Computed values

C14H20Se4 (P2_1/c, #14) was studied in r2SCAN+rVV10, where its d_NN(C–H) equals 1.09 Å, its NN C–C separation equals 1.22 Å and its d_NN(C–Se) equals 1.81 Å.